DFT results

the gas-phase reaction CH3CH2CH2CH3 → 2 C2H5 was studied in a collision-limit estimate on CCSD(T)//PBE0-D3(BJ) with Lindemann falloff (remark: not checked against measurements), where its log k upper limit (base 10, k in s⁻¹) at 300 °C and 100 Pa N$_2$ equals -12.6.
the gas-phase reaction Al(N(CH3)2)2(MeCp) → AlH(N(CH3)2)2 + cyclo[C(CH2)CHCHCHCH] was studied in transition-state theory on PBE0-D3(BJ) with Lindemann falloff (remark: the same calculation in ωB97M-V missed its lab check on main-group rates; a bond opens before this saddle, over an unknown barrier), where its log k upper limit (base 10, k in s⁻¹) at 300 °C and 100 Pa N$_2$ equals -5.4.
the gas-phase reaction cyclo[C(CH2CH3)CH2CH2CH2CH] → cyclo[C(CH2)CH2CH2CH2CH] + CH3 was studied in a collision-limit estimate on r2SCAN-D4//PBE0-D3(BJ) with Lindemann falloff (remark: not checked against measurements), where its log k upper limit (base 10, k in s⁻¹) at 300 °C and 100 Pa N$_2$ equals -5.9.
Within a collision-limit estimate on PBE0-D3(BJ) with Lindemann falloff, the gas-phase reaction CH2CHOH → CH2CHO + H (remark: not checked against measurements) is found to have a log k upper limit (base 10, k in s⁻¹) at 300 °C and 100 Pa N$_2$ of -15.1.
the gas-phase reaction NbBr5 → NbBr4 + Br was studied in a collision-limit estimate on r2SCAN-D4//PBE0-D3(BJ) with Lindemann falloff (remark: not checked against measurements), where its log k upper limit (base 10, k in s⁻¹) at 300 °C and 100 Pa N$_2$ equals -4.1.
the gas-phase reaction CH3CHCHC(CH3)O → CH3CHCHCO + CH3 was studied in a collision-limit estimate on r2SCAN-D4//PBE0-D3(BJ) with Lindemann falloff (remark: not checked against measurements), where its log k upper limit (base 10, k in s⁻¹) at 300 °C and 100 Pa N$_2$ equals -9.2.
Within a collision-limit estimate on ωB97M-V//PBE0-D3(BJ) with Lindemann falloff, the gas-phase reaction Al(CH3)2F → Al(CH3)2 + F (remark: not checked against measurements) is found to have a log k upper limit (base 10, k in s⁻¹) at 300 °C and 100 Pa N$_2$ of -44.8.
the gas-phase reaction Co(Me-amd)2 → Co(CH3NC(CH3)N)(Me-amd) + CH3 (Me-amd: N,N'-dimethylacetamidinate) was studied in a collision-limit estimate on PBE0-D3(BJ) with Lindemann falloff (remark: not checked against measurements; a ground state's spin is unsure), where its log k upper limit (base 10, k in s⁻¹) at 300 °C and 100 Pa N$_2$ equals -11.1.
Within a collision-limit estimate on ωB97M(2)//PBE0-D3(BJ) with Lindemann falloff, the gas-phase reaction Ru(C6H6)(tmm) → Ru(tmm) + C6H6 (tmm: trimethylenemethane) (remark: not checked against measurements; far from the other functionals) is found to have a log k upper limit (base 10, k in s⁻¹) at 300 °C and 100 Pa N$_2$ of -12.2.
Within a collision-limit estimate on PBE0-D3(BJ) with Lindemann falloff, the gas-phase reaction Si(CH3)3(OCH(CH2N(CH3)2)(CH3)) → Si(CH3)3(OCHCH3) + CH3N(CH2)CH3 (remark: not checked against measurements) is found to have a log k upper limit (base 10, k in s⁻¹) at 300 °C and 100 Pa N$_2$ of -5.9.
the gas-phase reaction AlH2(CH3CH(CH3)O) → AlH3 + CH3C(CH3)O was studied in transition-state theory on r2SCAN-D4//PBE0-D3(BJ) with Lindemann falloff (remark: the same calculation in ωB97M-V missed its lab check on main-group rates; the saddle lies below the separated products), where its log k upper limit (base 10, k in s⁻¹) at 300 °C and 100 Pa N$_2$ equals 0.6.
the gas-phase reaction WF4 → WF3 + F was studied in a collision-limit estimate on ωB97M-V//PBE0-D3(BJ) with Lindemann falloff (remark: not checked against measurements; the products need a change of spin), where its log k upper limit (base 10, k in s⁻¹) at 300 °C and 100 Pa N$_2$ equals -30.3.
Within transition-state theory on PBE0-D3(BJ) with Lindemann falloff, the gas-phase reaction Nb((CH3)3CN)(N(CH3)2)3 → Nb((CH3)3CN)(CH3NCH2)(N(CH3)2) + HN(CH3)2 (remark: the same calculation in ωB97M-V missed its lab check on main-group rates; the saddle lies below the separated products) is found to have a log k upper limit (base 10, k in s⁻¹) at 300 °C and 100 Pa N$_2$ of -1.9.
the gas-phase reaction MoOI3 → MoOI2 + I was studied in a collision-limit estimate on r2SCAN-D4//PBE0-D3(BJ) with Lindemann falloff (remark: not checked against measurements), where its log k upper limit (base 10, k in s⁻¹) at 300 °C and 100 Pa N$_2$ equals -5.7.
Within a collision-limit estimate on PBE0-D3(BJ) with Lindemann falloff, the gas-phase reaction SiCl4 → SiCl3 + Cl (remark: not checked against measurements) is found to have a log k upper limit (base 10, k in s⁻¹) at 300 °C and 100 Pa N$_2$ of -23.6.
Within a collision-limit estimate on ωB97M-V//PBE0-D3(BJ) with Lindemann falloff, the gas-phase reaction AlH3 → AlH2 + H (remark: not checked against measurements) is found to have a log k upper limit (base 10, k in s⁻¹) at 300 °C and 100 Pa N$_2$ of -20.8.
Within a collision-limit estimate on ωB97M(2)//PBE0-D3(BJ) with Lindemann falloff, the gas-phase reaction CH2CHC(O)CHCHCCH → CH2CHCO + CHCHCCH (remark: not checked against measurements) is found to have a log k upper limit (base 10, k in s⁻¹) at 300 °C and 100 Pa N$_2$ of -16.9.
the gas-phase reaction Ru(PF3)5 → Ru(PF3)4 + PF3 was studied in a collision-limit estimate on PBE0-D3(BJ) with Lindemann falloff (remark: not checked against measurements), where its log k upper limit (base 10, k in s⁻¹) at 300 °C and 100 Pa N$_2$ equals 2.7.
the gas-phase reaction SiCl3OCH3 → SiCl3OCH2 + H was studied in a collision-limit estimate on ωB97M(2)//PBE0-D3(BJ) with Lindemann falloff (remark: not checked against measurements), where its log k upper limit (base 10, k in s⁻¹) at 300 °C and 100 Pa N$_2$ equals -20.4.
the gas-phase reaction CH3CH(CH3)NHCCH → CH3CHCH3 + CHCNH was studied in a collision-limit estimate on PBE0-D3(BJ) with Lindemann falloff (remark: not checked against measurements), where its log k upper limit (base 10, k in s⁻¹) at 300 °C and 100 Pa N$_2$ equals -4.2.
Within a collision-limit estimate on r2SCAN-D4//PBE0-D3(BJ) with Lindemann falloff, the gas-phase reaction Co(acac)2 → Co(CH3C(O)CHCO)(acac) + CH3 (acac: acetylacetonate) (remark: not checked against measurements; a ground state's spin is unsure) is found to have a log k upper limit (base 10, k in s⁻¹) at 300 °C and 100 Pa N$_2$ of -7.8.
Within a collision-limit estimate on ωB97M-V//PBE0-D3(BJ) with Lindemann falloff, the gas-phase reaction Al(N(CH3)2)2(Me-amd) → Al(N(CH3)2)2 + Me-amd (Me-amd: N,N'-dimethylacetamidinate) (remark: not checked against measurements) is found to have a log k upper limit (base 10, k in s⁻¹) at 300 °C and 100 Pa N$_2$ of -25.3.
the gas-phase reaction Ni(iPr-dad)2 → Ni(CH3CH(CH3)NCHCHNCHCH3)(iPr-dad) + CH3 (iPr-dad: 1,4-diisopropyl-1,4-diazabutadiene) was studied in a collision-limit estimate on r2SCAN-D4//PBE0-D3(BJ) with Lindemann falloff (remark: not checked against measurements; a ground state's spin is unsure), where its log k upper limit (base 10, k in s⁻¹) at 300 °C and 100 Pa N$_2$ equals 0.8.
Within a collision-limit estimate on CCSD(T)//PBE0-D3(BJ) with Lindemann falloff, the gas-phase reaction SiBr2 → SiBr + Br (remark: not checked against measurements) is found to have a log k upper limit (base 10, k in s⁻¹) at 300 °C and 100 Pa N$_2$ of -22.2.